Calculated properties

[transition-state theory on RPBE//r2SCAN+rVV10] α-cristobalite SiO2(101) with a single-silanol density of 4.9 nm⁻², reaction Mg-O-H* + GaMe3 → Mg-O-GaMe2* + CH4 (next cycle's ligand exchange; following O-H* + MgCp2 → O-Mg(C5H5)* + CpH and then O-Mg(C5H5)* + H2O → O-Mg(OH)* + CpH; the grafted Mg is bonded to two O and one OH of the surface), computational cell spanning 1.63 nm^2 (remark: r2SCAN+rVV10 missed its lab check on barriers; a higher saddle may lie on the way; the starting surface has a lower form): log10 of the rate constant (s⁻¹) for reaction from the adsorbed state at 400 °C = 3.3